Calculated properties

- C4H10N14O3 (P-1): r2SCAN+rVV10 Bader volume averaged over C sites 7.1 Å^3, Bader volume averaged over H sites 2.7 Å^3, Bader volume averaged over O sites 14.8 Å^3, Bader volume averaged over N sites 12.4 Å^3
- HfNb (P4/nmm): r2SCAN meta-GGA heat of formation 0.05 eV atom⁻¹
- Ba3(BO3)P (P63/mmc): r2SCAN meta-GGA electron eff. mass (ab plane) 1.6 m0, electron effective mass along [001] 0.60 m0
- Hf3GaC (Cmcm): r2SCAN meta-GGA C 2p electron count per atom (filled states) 3.3, normalized first moment of the occupied C 2p projected density of states about EF -3.50 eV